First-principles data

| formula | space group | case | functional | remark | BTE-calculated LTC along the b axis at 300 K using a machine-learned force field with one element assigned a different mass [W m-1 K-1] | MLIP-based κph parallel to c at 300 K from the Peierls–Boltzmann equation, with one element assigned a different atomic mass [W m-1 K-1] |
|---|---|---|---|---|---|---|
| CsPuO4 | No. 14 | temperature: 300, mass of: Cs, mass: 204.0 | Boltzmann equation in PET-OMat, on a structure that the potential relaxed and DFT didn't, with Cs's mass set to 204 | without scattering by spins | 1.33 | 1.48 |